| Crystal | System | Theory | Remark | Log10 of the uptake rate on TiSi2(001) over that on HfO2 (150 °C) | Log10 of the uptake rate on TiSi2(001) over that on HfO2 (250 °C) | Log10 of the uptake rate on TiSi2(001) over that on HfO2 (350 °C) |
|---|---|---|---|---|---|---|
| clean (001) surface of C54-phase TiSi2 compared with an amorphous HfO2 surface bearing 6.7 OH/nm² | initial uptake of tetrakis(dimethylamido)hafnium after the inhibitor 3-hexyne (100 Pa; a full layer wherever it stays), 10 Pa precursor partial pressure | transition-state theory on r2SCAN+rVV10 (no better than guessing on published processes) | this method missed its lab check on sticking probabilities; first steps on ideal surfaces, not a film's selectivity; one patch of a glass that a learned potential made; the slab has a lower form; this approach missed its lab check on selectivity; uptake on TiSi2(001) is rough | -24.9 | -22.2 | -20.4 |